Calculated properties

DFT-HSE06 predicts that OsYNaH$_{6}$ (F$\bar{4}$3m) has a theoretical least direct gap of 4.13 eV.